First-principles data

- elpasolite NaCs2SbCl6, neutral Sb-site vacancy, 40-site supercell: PBEsol largest spin moment on one atom 0.181 μB
- praseodymium oxytelluride (Pr2O2Te) [I4/mmm, No. 139]: PBEsol largest spin moment on one atom 1.883 μB
- CrLaOSe2 [C2/m, No. 12]: HSE06 largest spin moment on one atom 3.120 μB
- Pt2VS3Se3 [Cm, No. 8]: HSE06+D3(BJ) largest spin moment on one atom 1.297 μB